Relaxed structures from a DFT study of the aqueous cleavage of the Si-N bond of Si(OSiH3)2(NH2)-NHSiH3 (a cluster model of silicon oxynitride) by F⁻ with NH4⁺; 3 further explicit waters, its parts already together

They can include metastable forms and fragments. Learned potentials proposed many of the starting structures.

The reactants' complex (1 F, 22 H, 3 N, 5 O and 4 Si atoms, singlet), relaxed in B3LYP-D4 in a continuum of water:
35
pbc="F F F"
N -0.616 1.656 -1.192
Si 0.398 0.297 -0.956
O 1.729 0.871 -0.163
Si 3.353 0.926 -0.496
O 1.005 -0.417 -2.3
Si 0.801 -0.806 -3.885
N -0.439 -0.906 -0.106
Si -0.31 -2.618 -0.311
F -2.406 -0.253 1.939
N 0.776 1.423 2.599
O -0.472 -0.934 3.523
O -1.675 2.225 1.47
O -3.919 -0.791 -0.135
H -0.185 2.522 -1.517
H -1.495 1.506 -1.687
H 3.593 1.681 -1.748
H 3.997 1.615 0.645
H 3.897 -0.446 -0.63
H 1.58 0.133 -4.726
H 1.293 -2.188 -4.094
H -0.634 -0.724 -4.25
H -1.092 -0.608 0.633
H -1.128 -3.266 0.742
H 1.097 -3.084 -0.191
H -0.8 -3.063 -1.643
H 1.295 1.989 3.276
H 1.353 1.248 1.762
H 0.485 0.511 3.021
H -0.097 1.911 2.285
H -0.096 -1.765 3.197
H -1.252 -0.747 2.927
H -1.352 2.139 0.543
H -2.031 1.318 1.672
H -3.293 -0.758 -0.873
H -3.361 -0.598 0.664

The products' complex (1 F, 22 H, 3 N, 5 O and 4 Si atoms, singlet), relaxed in B3LYP-D4 in a continuum of water:
35
pbc="F F F"
N -0.232 -0.321 1.232
Si 0.641 -0.562 -0.486
O -0.338 0.667 -1.041
Si -0.578 1.388 -2.497
O 2.079 -0.195 0.269
Si 3.618 0.065 -0.247
N 0.512 2.475 2.108
Si 0.829 3.498 0.74
F 1.422 -0.684 -2.022
N -1.052 -3.47 1.426
O -2.407 -2.196 -1.745
O 0.128 -2.133 -0.605
O -3.14 -0.778 0.547
H 0.108 -0.956 1.959
H -0.056 0.645 1.568
H 0.625 2.133 -2.944
H -0.954 0.397 -3.537
H -1.697 2.346 -2.333
H 4.223 -1.178 -0.787
H 3.685 1.126 -1.28
H 4.402 0.5 0.935
H 1.322 2.217 2.675
H 1.858 2.85 -0.103
H 1.324 4.86 1.091
H -0.434 3.663 -0.018
H -1.961 -3.059 1.655
H -2.442 -1.703 -2.578
H -1.232 -4.434 1.137
H -0.234 2.779 2.736
H -0.291 -2.596 0.195
H -1.252 -0.449 1.151
H -1.454 -2.207 -1.494
H -0.526 -3.523 2.302
H -2.956 -1.23 -0.31
H -3.542 0.067 0.3

An intermediate (1 F, 22 H, 3 N, 5 O and 4 Si atoms, singlet), relaxed in B3LYP-D4 in a continuum of water:
35
pbc="F F F"
N -0.681 1.342 1.075
Si 0.613 0.397 0.419
O 0.965 -1.163 0.907
Si 2.25 -1.847 1.682
O 1.508 0.956 -0.868
Si 2.838 1.906 -1.03
N -0.632 -0.372 -0.908
Si -0.109 -1.907 -1.665
F 1.72 1.074 1.556
N -1.752 -2.303 2.146
O -3.198 -0.717 0.474
O -0.877 3.557 -0.685
O -1.012 1.837 -2.841
H -0.534 1.75 1.996
H -1.644 1.025 0.982
H 2.247 -1.519 3.128
H 3.529 -1.406 1.076
H 2.114 -3.315 1.522
H 2.626 3.242 -0.419
H 4.037 1.277 -0.423
H 3.075 2.079 -2.484
H -0.786 0.353 -1.635
H 1.346 -1.88 -1.91
H -0.823 -2.028 -2.958
H -0.497 -3.024 -0.783
H -0.8 -2.08 1.846
H -1.871 -3.313 2.047
H -1.567 -0.521 -0.48
H -1.812 -2.094 3.145
H -2.749 -1.35 1.121
H -3.823 -1.262 -0.027
H -0.771 2.827 -0.017
H -0.046 4.054 -0.648
H -0.98 2.526 -2.133
H -1.907 1.898 -3.207

An intermediate (1 F, 22 H, 3 N, 5 O and 4 Si atoms, singlet), relaxed in B3LYP-D4 in a continuum of water:
35
pbc="F F F"
N 1.705 -0.491 0.284
Si 0.205 -0.782 -0.572
O 0.254 -1.671 -2
Si 0.085 -3.254 -2.383
O 0.339 0.749 -1.469
Si 0.616 0.988 -3.066
N -1.338 -0.291 0.054
Si -2.329 0.983 -0.546
F 0.063 -2.314 0.358
N 0.788 0.227 2.9
O -0.654 -2.276 2.965
O 1.044 2.878 0.101
O -0.41 2.76 2.426
H 2.227 -1.313 0.583
H 2.341 0.194 -0.119
H 1.171 -4.089 -1.811
H 0.153 -3.354 -3.863
H -1.224 -3.798 -1.94
H 0.7 2.458 -3.274
H 1.902 0.391 -3.513
H -0.473 0.471 -3.932
H -1.796 -0.932 0.699
H -3.651 0.849 0.13
H -1.833 2.351 -0.261
H -2.581 0.91 -2.011
H 1.524 0.282 3.61
H 1.213 0.038 1.946
H 0.154 -0.566 3.116
H 0.271 1.131 2.86
H -0.444 -2.37 2.008
H -1.622 -2.28 3.009
H 0.826 3.668 -0.416
H 0.766 2.118 -0.47
H 0.096 2.874 1.582
H -0.086 3.461 3.012

An intermediate (1 F, 22 H, 3 N, 5 O and 4 Si atoms, singlet), relaxed in B3LYP-D4 in a continuum of water:
35
pbc="F F F"
N 0.05 1.893 -0.422
Si -0.355 0.345 0.704
O -1.592 1.248 1.365
Si -2.652 0.916 2.583
O -0.739 -1.08 1.615
Si -1.217 -2.603 1.28
N 1.254 0.362 1.318
Si 1.877 -0.742 2.496
F -0.76 -0.416 -0.723
N 2.372 -1.557 -1.489
O -2.054 2.559 -2.492
O -0.614 0.386 -3.465
O 1.915 0.916 -2.511
H -0.766 2.189 -0.978
H 0.805 1.704 -1.1
H -1.95 0.621 3.855
H -3.476 2.136 2.767
H -3.551 -0.213 2.244
H -1.259 -3.366 2.553
H -2.573 -2.632 0.669
H -0.279 -3.288 0.351
H 1.902 1.086 1.015
H 1.163 -0.699 3.797
H 3.286 -0.331 2.745
H 1.905 -2.155 2.038
H 1.489 -1.897 -1.102
H -2.942 2.227 -2.291
H 2.689 -2.258 -2.162
H 3.048 -1.561 -0.721
H -1.598 1.805 -2.937
H 0.333 2.702 0.138
H -0.852 -0.135 -2.679
H 0.32 0.641 -3.27
H 2.149 -0.004 -2.152
H 2.672 1.2 -3.042

An intermediate (1 F, 22 H, 3 N, 5 O and 4 Si atoms, singlet), relaxed in B3LYP-D4 in a continuum of water:
35
pbc="F F F"
N 2.507 0.588 0.399
Si 0.561 0.235 0.363
O 0.403 1.586 1.454
Si -0.878 1.975 2.387
O 0.458 1.246 -1.075
Si 0.444 2.884 -1.183
N -1.166 -0.213 0.299
Si -2.28 0.123 -0.951
F 0.867 -0.87 1.664
N -0.251 -3.376 -0.383
O 0.96 -0.195 -3.314
O 1.106 -1.216 -0.744
O -0.639 -2.857 2.753
H 2.999 -0.101 0.974
H 2.711 1.508 0.797
H -2.056 2.463 1.626
H -1.322 0.853 3.258
H -0.442 3.085 3.28
H 0.376 3.209 -2.632
H -0.717 3.517 -0.515
H 1.691 3.48 -0.636
H -1.47 -0.929 0.954
H -3.589 -0.487 -0.581
H -2.518 1.576 -1.167
H -1.914 -0.432 -2.287
H -1.118 -3.368 -0.925
H 1.833 0.046 -3.658
H -0.512 -3.427 0.607
H 0.54 -2.121 -0.607
H 0.743 0.504 -2.651
H 2.932 0.558 -0.531
H 1.11 -1.023 -1.709
H 0.243 -4.241 -0.617
H -1.505 -2.468 2.946
H -0.107 -2.11 2.407

An intermediate (1 F, 22 H, 3 N, 5 O and 4 Si atoms, singlet), relaxed in B3LYP-D4 in a continuum of water:
35
pbc="F F F"
N 0.306 2.438 -0.541
Si 0.217 0.537 0.119
O 1.283 0.019 -1.183
Si 2.84 0.285 -1.556
O 0.212 -1.065 0.875
Si 0.789 -2.483 0.308
N -1.203 0.246 -1.008
Si -0.984 0.032 -2.704
F -0.893 1.115 1.316
N -2.006 -1.362 2.433
O 1.206 3.123 2.792
O 1.591 1.049 1.136
O -2.922 -1.8 -0.193
H 0.357 2.496 -1.561
H -0.528 2.956 -0.256
H 3.152 1.738 -1.665
H 3.109 -0.335 -2.882
H 3.796 -0.308 -0.584
H 0.227 -2.865 -1.011
H 0.388 -3.532 1.286
H 2.272 -2.507 0.209
H -2.008 0.834 -0.787
H -0.175 1.081 -3.394
H -2.339 0.098 -3.335
H -0.416 -1.288 -3.07
H -2.589 -1.607 1.602
H 1.321 2.338 2.187
H -2.373 -0.524 2.892
H -1.982 -2.141 3.097
H 0.256 3.147 2.976
H 1.112 2.948 -0.172
H 1.896 0.309 1.677
H -1.052 -1.17 2.034
H -2.231 -1.144 -0.51
H -2.629 -2.661 -0.528

An intermediate (1 F, 22 H, 3 N, 5 O and 4 Si atoms, singlet), relaxed in B3LYP-D4 in a continuum of water:
35
pbc="F F F"
N 2.174 2.025 0.061
Si 1.102 0.379 0.071
O 2.488 -0.524 0.635
Si 3.853 -1.051 -0.086
O -0.261 1.276 -0.504
Si -0.823 1.631 -1.989
N 0.066 -1.284 -0.025
Si 0.58 -2.663 0.998
F 1.616 0.107 -1.566
N -4.191 -0.023 -1.402
O -1.911 1.289 2.37
O 0.599 0.691 1.703
O -2.687 -0.878 0.774
H -2.013 1.126 3.319
H 1.586 2.842 0.244
H 3.604 -2.052 -1.156
H 4.629 0.073 -0.679
H 4.698 -1.697 0.952
H -2.067 2.429 -1.834
H 0.139 2.444 -2.783
H -1.159 0.416 -2.78
H 0.052 -1.577 -1.009
H -0.536 -3.64 0.991
H 1.775 -3.299 0.413
H 0.808 -2.195 2.377
H -4.226 0.997 -1.482
H -3.81 -0.37 -2.285
H -0.93 -1.068 0.201
H 2.642 2.189 -0.835
H -0.956 1.083 2.169
H 2.902 2.018 0.781
H 1.18 0.291 2.362
H -5.161 -0.345 -1.355
H -3.229 -0.544 0.002
H -2.532 -0.097 1.349
